Simulation summary

a (010)-oriented PN₉S surface (P2₁/c) was studied in r²SCAN+rVV10, where its γ_surf equals 0.10 J m-2.
Within r2SCAN, the (0001) surface of Ti13Co8Al9 (R3m) is found to have a γ_surf of 2.24 J m-2.
Within r2SCAN, a (100)-oriented La₃Pd₆Ga₂ surface (Im3̄m) is found to have a γ_surf of 1.17 J m-2.
Within r²SCAN+rVV10, a (010)-oriented LiBiO₂ surface (Ibam) is found to have a γ_surf of 0.25 J m-2.